Relaxed structures from a DFT study of interstitial H near the interface of pseudomorphic Al0.5Ga0.5N on GaN(0001)

They can include metastable forms and reference structures, such as a clean host or a free molecule. Learned potentials proposed many of the starting structures, and made any amorphous part.

A periodic cell (Al80Ga240HN320, net moment 1 μB), relaxed in HSE06:
641
Lattice="12.7344 11.0283 0 -12.7344 11.0283 0 0 0 25.6158" pbc="T T T"
N 0.001 1.839 0.726
N -4.778 4.595 0.681
N -1.59 4.597 0.726
N 1.589 4.594 0.68
N 4.777 4.596 0.725
N -6.37 7.351 0.681
N -3.182 7.354 0.726
N -0.003 7.351 0.68
N 3.185 7.353 0.725
N 6.365 7.351 0.68
N -11.141 10.111 0.726
N -7.962 10.108 0.681
N -4.774 10.111 0.726
N -1.595 10.108 0.68
N 1.593 10.111 0.724
N 4.773 10.108 0.68
N 7.961 10.111 0.725
N 11.14 10.108 0.681
N -9.554 12.865 0.681
N -6.366 12.868 0.726
N -3.187 12.866 0.681
N 0.001 12.868 0.725
N 3.181 12.866 0.68
N 6.369 12.868 0.725
N 9.548 12.866 0.681
N -4.778 15.623 0.681
N -1.591 15.625 0.725
N 1.589 15.623 0.68
N 4.777 15.625 0.725
N -3.182 18.382 0.726
N -0.003 18.38 0.681
N 3.185 18.382 0.726
Ga -3.189 3.674 1.334
Ga 0.004 3.679 1.347
Ga 3.178 3.674 1.333
Ga -4.781 6.431 1.334
Ga -1.588 6.436 1.347
Ga 1.586 6.43 1.333
Ga 4.78 6.436 1.346
Ga -9.547 9.193 1.348
Ga -6.373 9.188 1.334
Ga -3.179 9.194 1.347
Ga -0.006 9.188 1.332
Ga 3.188 9.193 1.345
Ga 6.362 9.188 1.333
Ga 9.555 9.194 1.347
Ga -7.965 11.945 1.334
Ga -1.598 11.945 1.333
Ga 4.77 11.945 1.332
Ga 11.137 11.945 1.334
Ga -11.138 11.95 1.348
Ga -4.771 11.95 1.347
Ga 1.596 11.951 1.345
Ga 7.964 11.95 1.346
Ga -6.363 14.707 1.347
Ga -3.189 14.702 1.334
Ga 0.004 14.708 1.346
Ga 3.178 14.702 1.333
Ga 6.372 14.708 1.346
Ga -4.781 17.459 1.334
Ga -1.588 17.465 1.347
Ga 1.586 17.459 1.334
Ga 4.78 17.465 1.347
Ga -0.006 20.216 1.334
N -3.186 3.676 3.295
N 0.001 3.677 3.303
N 3.181 3.675 3.295
N -4.778 6.433 3.295
N -1.591 6.435 3.304
N 1.588 6.432 3.293
N 4.777 6.434 3.301
N -9.55 9.191 3.304
N -6.37 9.189 3.296
N -3.183 9.192 3.304
N -0.004 9.189 3.293
N 3.185 9.191 3.301
N 6.365 9.189 3.293
N 9.552 9.192 3.304
N -11.142 11.948 3.304
N -7.962 11.946 3.295
N -4.775 11.948 3.303
N -1.596 11.946 3.293
N 1.592 11.949 3.301
N 4.773 11.947 3.293
N 7.961 11.948 3.302
N 11.14 11.946 3.295
N -6.366 14.705 3.303
N -3.187 14.704 3.295
N 0.001 14.707 3.302
N 3.181 14.705 3.293
N 6.368 14.707 3.302
N -4.778 17.461 3.295
N -1.591 17.463 3.304
N 1.589 17.461 3.296
N 4.776 17.463 3.304
N -0.003 20.218 3.296
Ga -0.002 1.838 3.931
Ga -4.775 4.596 3.934
Ga -1.594 4.595 3.931
Ga 1.592 4.596 3.933
Ga 4.774 4.595 3.93
Ga 3.182 7.35 3.926
Ga -6.367 7.353 3.934
Ga -3.185 7.352 3.931
Ga 0 7.353 3.934
Ga 6.367 7.353 3.934
Ga -11.145 10.109 3.931
Ga -7.959 10.11 3.934
Ga -4.777 10.109 3.931
Ga -1.592 10.11 3.934
Ga 1.589 10.109 3.926
Ga 4.776 10.11 3.93
Ga 7.957 10.109 3.93
Ga 11.143 10.11 3.934
Ga -9.551 12.867 3.934
Ga -6.369 12.866 3.931
Ga -3.184 12.867 3.934
Ga -0.004 12.867 3.927
Ga 3.184 12.868 3.93
Ga 6.367 12.867 3.927
Ga 9.551 12.867 3.934
Ga -4.776 15.624 3.934
Ga -1.594 15.624 3.93
Ga 1.592 15.624 3.934
Ga 4.774 15.623 3.931
Ga -3.186 18.38 3.931
Ga 0 18.381 3.934
Ga 3.182 18.38 3.931
N -0.001 1.838 5.891
N -4.775 4.597 5.892
N -1.593 4.596 5.891
N 1.591 4.594 5.892
N 4.774 4.594 5.89
N 3.182 7.347 5.884
N -6.368 7.352 5.893
N -3.184 7.353 5.891
N 0 7.353 5.892
N 6.366 7.353 5.892
N -11.144 10.109 5.891
N -7.96 10.109 5.893
N -4.777 10.109 5.891
N -1.592 10.11 5.892
N 1.59 10.109 5.885
N 4.775 10.11 5.886
N 7.957 10.11 5.891
N 11.142 10.109 5.893
N -9.552 12.866 5.892
N -6.369 12.866 5.891
N -3.186 12.867 5.892
N -0.006 12.869 5.884
N 3.183 12.867 5.886
N 6.37 12.869 5.884
N 9.551 12.867 5.892
N -4.777 15.624 5.893
N -1.594 15.624 5.89
N 1.591 15.623 5.893
N 4.774 15.623 5.891
N -3.186 18.381 5.891
N -0.001 18.381 5.893
N 3.182 18.38 5.891
Ga -3.184 3.677 6.525
Ga -0.002 3.675 6.524
Ga 3.183 3.676 6.525
Ga -4.776 6.434 6.525
Ga -1.593 6.434 6.525
Ga 1.591 6.432 6.523
Ga 4.774 6.432 6.523
Ga -9.552 9.19 6.525
Ga -6.368 9.191 6.525
Ga -3.185 9.191 6.525
Ga 0 9.191 6.524
Ga 3.182 9.186 6.511
Ga 6.365 9.191 6.524
Ga 9.549 9.191 6.525
Ga -11.144 11.947 6.524
Ga -7.96 11.947 6.525
Ga -4.777 11.947 6.524
Ga -1.594 11.948 6.524
Ga 1.586 11.95 6.511
Ga 7.959 11.948 6.523
Ga 11.142 11.948 6.525
Ga 4.778 11.95 6.512
Ga -6.369 14.704 6.524
Ga -3.185 14.705 6.525
Ga -0.003 14.705 6.523
Ga 3.183 14.704 6.524
Ga 6.367 14.705 6.523
Ga -4.777 17.462 6.525
Ga -1.594 17.462 6.525
Ga 1.591 17.462 6.525
Ga 4.774 17.461 6.525
Ga -0.001 20.219 6.525
N -3.184 3.677 8.482
N -0.002 3.675 8.485
N 3.182 3.675 8.482
N -4.775 6.435 8.483
N -1.593 6.434 8.485
N 1.589 6.429 8.482
N 4.776 6.429 8.484
N -9.552 9.19 8.485
N -6.368 9.19 8.482
N -3.184 9.191 8.485
N 0.001 9.191 8.483
N 3.182 9.168 8.464
N 6.364 9.191 8.483
N 9.548 9.191 8.485
N -11.144 11.947 8.485
N -7.96 11.947 8.482
N -4.778 11.947 8.485
N -1.598 11.948 8.482
N 7.962 11.948 8.484
N 11.143 11.947 8.482
N 1.571 11.959 8.464
N 4.793 11.959 8.462
N -6.368 14.703 8.485
N -3.185 14.705 8.482
N -0.004 14.708 8.484
N 3.182 14.703 8.483
N 6.368 14.708 8.484
N -4.777 17.462 8.483
N -1.595 17.463 8.485
N 1.591 17.461 8.483
N 4.774 17.461 8.485
N -0.001 20.219 8.482
Ga -0.002 1.837 9.118
Ga -4.774 4.598 9.115
Ga -1.594 4.595 9.118
Ga 1.591 4.593 9.116
Ga 4.774 4.592 9.118
Ga 3.181 7.343 9.115
Ga -6.367 7.353 9.115
Ga -3.185 7.352 9.118
Ga 0.001 7.353 9.115
Ga 6.366 7.353 9.115
Ga -11.145 10.108 9.118
Ga -7.959 10.11 9.116
Ga -4.778 10.109 9.118
Ga -1.591 10.111 9.115
Ga 1.596 10.113 9.112
Ga 4.769 10.114 9.109
Ga 7.956 10.109 9.118
Ga 11.142 10.11 9.115
Ga -9.551 12.866 9.116
Ga -6.37 12.865 9.118
Ga -3.186 12.867 9.115
Ga -0.01 12.87 9.115
Ga 3.183 12.86 9.109
Ga 6.372 12.87 9.115
Ga 9.553 12.867 9.115
Ga -4.776 15.624 9.115
Ga -1.596 15.625 9.118
Ga 1.591 15.623 9.115
Ga 4.773 15.622 9.118
Ga -3.187 18.381 9.118
Ga 0 18.381 9.115
Ga 3.181 18.379 9.118
H 3.184 11.027 10.021
N -0.004 1.836 11.079
N -4.775 4.597 11.073
N -1.596 4.592 11.078
N 1.592 4.596 11.073
N 4.772 4.593 11.079
N -0.002 7.349 11.074
N 3.18 7.349 11.077
N 6.371 7.349 11.074
N -6.365 7.355 11.073
N -3.188 7.351 11.079
N -11.146 10.108 11.079
N -7.959 10.111 11.073
N -4.781 10.109 11.078
N -1.596 10.11 11.074
N 1.571 10.098 11.097
N 4.793 10.101 11.091
N 7.96 10.107 11.079
N 11.145 10.111 11.073
N -9.55 12.868 11.073
N -6.371 12.865 11.079
N -3.183 12.867 11.073
N -0.005 12.866 11.078
N 3.184 12.887 11.091
N 6.365 12.866 11.077
N 9.552 12.867 11.073
N -4.774 15.623 11.073
N -1.596 15.622 11.079
N 1.59 15.629 11.074
N 4.773 15.627 11.079
N -3.187 18.379 11.079
N 0 18.383 11.073
N 3.18 18.38 11.079
Ga -3.188 3.674 11.716
Ga 0 3.677 11.705
Ga 3.18 3.675 11.716
Ga -4.78 6.432 11.716
Ga -1.593 6.431 11.706
Ga 1.587 6.431 11.716
Ga 4.776 6.434 11.706
Ga -9.55 9.192 11.706
Ga -6.372 9.19 11.716
Ga -3.187 9.191 11.706
Ga -0.019 9.18 11.724
Ga 3.184 9.185 11.713
Ga 6.379 9.18 11.724
Ga 9.555 9.191 11.706
Ga -11.142 11.949 11.705
Ga -7.963 11.946 11.716
Ga -4.775 11.948 11.705
Ga -1.597 11.946 11.716
Ga 4.777 11.949 11.724
Ga 7.96 11.948 11.705
Ga 11.139 11.946 11.716
Ga 1.586 11.951 11.713
Ga -6.367 14.705 11.705
Ga -3.187 14.702 11.716
Ga 0 14.707 11.706
Ga 3.18 14.721 11.724
Ga 6.368 14.707 11.706
Ga -4.777 17.457 11.716
Ga -1.591 17.463 11.706
Ga 1.587 17.464 11.716
Ga 4.777 17.466 11.706
Ga -0.003 20.218 11.716
N -3.216 3.658 13.684
N 0.029 3.694 13.66
N 3.152 3.659 13.684
N -4.807 6.416 13.684
N -1.563 6.45 13.661
N 1.56 6.416 13.684
N 4.805 6.451 13.661
N -9.521 9.209 13.66
N -6.399 9.174 13.684
N -3.155 9.208 13.661
N -0.036 9.17 13.69
N 3.213 9.207 13.665
N 6.34 9.171 13.69
N 9.581 9.208 13.661
N -7.99 11.93 13.684
N -1.623 11.93 13.684
N 4.745 11.931 13.689
N 11.111 11.93 13.684
N -11.113 11.965 13.66
N -4.746 11.965 13.66
N 1.62 11.966 13.665
N 7.989 11.965 13.661
N -6.337 14.722 13.66
N -3.214 14.687 13.684
N 0.03 14.723 13.661
N 3.152 14.692 13.69
N 6.396 14.723 13.661
N -4.806 17.443 13.684
N 1.56 17.445 13.685
N -1.562 17.479 13.661
N 4.805 17.481 13.661
N -0.031 20.202 13.684
Ga 0.001 1.84 14.279
Al -4.778 4.595 14.265
Ga -1.591 4.596 14.279
Al 1.589 4.594 14.265
Ga 4.777 4.596 14.278
Al -0.003 7.349 14.268
Al 6.366 7.349 14.268
Al -6.369 7.352 14.266
Ga -3.183 7.354 14.279
Ga 3.185 7.352 14.281
Ga -11.141 10.111 14.279
Al -7.962 10.109 14.265
Ga -4.775 10.111 14.279
Al -1.597 10.109 14.268
Ga 1.591 10.11 14.28
Al 4.775 10.108 14.267
Ga 7.963 10.111 14.281
Al 11.141 10.109 14.265
Al -9.553 12.866 14.265
Ga -6.366 12.868 14.278
Al -3.186 12.866 14.265
Ga 0 12.869 14.281
Al 3.181 12.868 14.267
Ga 6.37 12.869 14.281
Al 9.549 12.866 14.265
Al -4.777 15.622 14.265
Ga -1.59 15.625 14.279
Al 1.588 15.625 14.268
Ga 4.778 15.627 14.281
Ga -3.182 18.382 14.279
Al -0.003 18.381 14.266
Ga 3.185 18.383 14.279
N 0.028 1.855 16.237
N -4.809 4.577 16.162
N -1.564 4.612 16.237
N 1.558 4.576 16.162
N 4.803 4.612 16.237
N -6.401 7.334 16.162
N -0.034 7.333 16.164
N 6.334 7.333 16.164
N -3.156 7.369 16.237
N 3.211 7.368 16.238
N -11.115 10.126 16.237
N -7.992 10.091 16.162
N -4.748 10.126 16.237
N -1.626 10.091 16.164
N 1.619 10.126 16.238
N 4.743 10.091 16.163
N 7.988 10.126 16.239
N 11.109 10.091 16.162
N -9.584 12.848 16.162
N -3.217 12.848 16.162
N 3.15 12.848 16.163
N 9.517 12.848 16.162
N -6.339 12.883 16.237
N 0.027 12.883 16.238
N 6.395 12.883 16.238
N -4.809 15.605 16.162
N -1.564 15.64 16.237
N 1.558 15.606 16.164
N 4.804 15.641 16.239
N -3.156 18.397 16.237
N -0.033 18.362 16.162
N 3.211 18.397 16.237
Ga -3.194 3.671 16.805
Al 0.004 3.679 16.801
Ga 3.173 3.671 16.805
Ga -4.786 6.428 16.805
Al -1.588 6.436 16.802
Ga 1.581 6.427 16.806
Al 4.78 6.436 16.802
Al -9.546 9.194 16.801
Ga -6.378 9.185 16.805
Al -3.18 9.193 16.802
Ga -0.011 9.185 16.806
Al 3.188 9.193 16.801
Ga 6.358 9.185 16.806
Al 9.556 9.193 16.802
Ga -7.969 11.942 16.805
Ga -1.603 11.942 16.807
Ga 4.765 11.942 16.806
Ga 11.132 11.942 16.805
Al -11.138 11.951 16.801
Al -4.771 11.951 16.801
Al 1.596 11.951 16.801
Al 7.964 11.951 16.802
Al -6.363 14.708 16.801
Ga -3.194 14.699 16.805
Al 0.004 14.708 16.802
Ga 3.173 14.7 16.806
Al 6.372 14.708 16.802
Ga -4.785 17.456 16.806
Al -1.587 17.465 16.801
Ga 1.581 17.457 16.806
Al 4.78 17.465 16.802
Ga -0.01 20.214 16.805
N 0.033 3.696 18.695
N -1.559 6.453 18.696
N 4.809 6.453 18.696
N -9.518 9.21 18.696
N -3.151 9.21 18.696
N 3.217 9.21 18.695
N 9.584 9.21 18.696
N -11.109 11.967 18.695
N -4.742 11.967 18.695
N 1.625 11.967 18.696
N 7.992 11.967 18.696
N -6.334 14.724 18.695
N 0.033 14.724 18.696
N 6.401 14.724 18.696
N -1.558 17.481 18.696
N 4.809 17.482 18.696
N -3.216 3.658 18.765
N 3.151 3.658 18.765
N -4.808 6.415 18.765
N 1.559 6.415 18.765
N -6.4 9.172 18.765
N -0.033 9.172 18.765
N 6.335 9.172 18.765
N -7.991 11.929 18.765
N -1.624 11.929 18.765
N 4.743 11.929 18.765
N 11.11 11.929 18.765
N -3.216 14.686 18.765
N 3.151 14.687 18.765
N -4.807 17.443 18.765
N 1.559 17.444 18.765
N -0.032 20.201 18.765
Ga 0.008 1.843 19.334
Al -4.782 4.592 19.334
Ga -1.584 4.6 19.334
Al 1.585 4.592 19.333
Ga 4.783 4.6 19.334
Al -6.374 7.349 19.334
Al -0.007 7.349 19.334
Al 6.361 7.349 19.334
Ga -3.176 7.357 19.334
Ga 3.191 7.357 19.334
Ga -11.135 10.115 19.334
Al -7.966 10.106 19.333
Ga -4.768 10.114 19.334
Al -1.599 10.106 19.334
Ga 1.599 10.114 19.334
Al 4.769 10.106 19.333
Ga 7.967 10.114 19.334
Al 11.136 10.106 19.334
Al -9.557 12.863 19.333
Ga -6.36 12.871 19.334
Al -3.19 12.863 19.334
Ga 0.008 12.871 19.334
Al 3.177 12.863 19.333
Ga 6.375 12.871 19.334
Al 9.544 12.863 19.334
Al -4.782 15.62 19.333
Ga -1.584 15.629 19.334
Al 1.585 15.621 19.334
Ga 4.783 15.629 19.334
Ga -3.176 18.386 19.334
Al -0.007 18.378 19.334
Ga 3.191 18.386 19.334
N -4.811 4.575 21.226
N 1.556 4.575 21.226
N -6.403 7.332 21.226
N -0.036 7.332 21.226
N 6.332 7.332 21.226
N -7.995 10.09 21.226
N -1.628 10.089 21.226
N 4.74 10.089 21.226
N 11.107 10.09 21.226
N -9.586 12.846 21.226
N -3.219 12.846 21.226
N 3.148 12.846 21.226
N 9.515 12.847 21.226
N -4.811 15.603 21.226
N 1.556 15.604 21.226
N -0.036 18.361 21.226
N 0.03 1.856 21.295
N -1.562 4.613 21.295
N 4.805 4.613 21.295
N -3.154 7.37 21.296
N 3.213 7.37 21.295
N -11.113 10.127 21.295
N -4.746 10.127 21.295
N 1.621 10.127 21.295
N 7.989 10.127 21.295
N -6.338 12.884 21.295
N 0.03 12.884 21.295
N 6.397 12.884 21.295
N -1.562 15.641 21.296
N 4.805 15.641 21.295
N -3.154 18.398 21.296
N 3.213 18.398 21.296
Ga -3.194 3.671 21.864
Al 0.005 3.679 21.865
Ga 3.173 3.671 21.863
Ga -4.786 6.428 21.864
Al -1.587 6.437 21.865
Ga 1.581 6.427 21.863
Al 4.78 6.436 21.865
Al -9.546 9.194 21.865
Ga -6.378 9.185 21.864
Al -3.179 9.194 21.865
Ga -0.011 9.185 21.863
Al 3.188 9.194 21.865
Ga 6.356 9.185 21.863
Al 9.556 9.194 21.865
Ga -7.97 11.942 21.864
Ga -1.603 11.942 21.863
Ga 4.765 11.942 21.863
Ga 11.132 11.942 21.864
Al -11.138 11.951 21.865
Al -4.771 11.951 21.865
Al 1.596 11.951 21.865
Al 7.964 11.951 21.865
Al -6.363 14.708 21.865
Ga -3.194 14.699 21.863
Al 0.005 14.708 21.865
Ga 3.173 14.699 21.863
Al 6.372 14.708 21.865
Ga -4.786 17.456 21.863
Al -1.587 17.465 21.865
Ga 1.581 17.456 21.864
Al 4.78 17.465 21.865
Ga -0.011 20.213 21.864
N -3.218 3.657 23.822
N 0.035 3.697 23.76
N 3.149 3.657 23.822
N -4.81 6.414 23.822
N 1.557 6.414 23.822
N -1.557 6.454 23.76
N 4.81 6.454 23.76
N -9.516 9.211 23.76
N -6.402 9.171 23.822
N -3.149 9.211 23.76
N -0.035 9.171 23.822
N 3.218 9.211 23.76
N 6.333 9.171 23.822
N 9.585 9.211 23.76
N -7.993 11.928 23.822
N -1.626 11.928 23.822
N 4.741 11.928 23.822
N 11.108 11.928 23.822
N -11.108 11.968 23.76
N -4.741 11.968 23.76
N 1.626 11.968 23.76
N 7.994 11.968 23.76
N -6.333 14.725 23.76
N -3.218 14.685 23.822
N 0.035 14.725 23.76
N 3.149 14.685 23.822
N 6.402 14.725 23.76
N -4.81 17.442 23.822
N 1.557 17.443 23.822
N -1.557 17.482 23.76
N 4.81 17.482 23.76
N -0.034 20.199 23.823
Ga 0.005 1.841 24.389
Al -4.779 4.594 24.397
Ga -1.587 4.599 24.389
Al 1.588 4.593 24.397
Ga 4.78 4.598 24.389
Al -6.371 7.351 24.398
Ga -3.179 7.356 24.389
Al -0.004 7.35 24.397
Ga 3.188 7.356 24.388
Al 6.363 7.35 24.397
Ga -11.138 10.113 24.389
Al -7.963 10.108 24.398
Ga -4.771 10.113 24.389
Al -1.596 10.107 24.397
Ga 1.597 10.113 24.388
Al 4.771 10.108 24.397
Ga 7.964 10.113 24.388
Al 11.139 10.108 24.398
Al -9.555 12.865 24.398
Ga -6.362 12.87 24.389
Al -3.188 12.865 24.397
Ga 0.005 12.87 24.388
Al 3.179 12.865 24.397
Ga 6.372 12.87 24.388
Al 9.547 12.865 24.397
Al -4.78 15.622 24.398
Ga -1.587 15.627 24.389
Al 1.588 15.622 24.397
Ga 4.78 15.627 24.389
Ga -3.179 18.384 24.389
Al -0.004 18.379 24.398
Ga 3.188 18.384 24.389
